Calculations on monoclinic tantalum tin oxide (Ta3SnO8) (P2, #3) with LDA+U yield a DOS near E_F (about ±0.4 eV) of 0.378 states/eV per atom.